Calculated properties

Q: What does learned potential, on a structure that it relaxed and DFT didn't give for monoclinic Na2Ta5N8(001) in #10?
A: The E_ads(O) from an ML potential on its own relaxed geometry without DFT relaxation is -0.19 eV.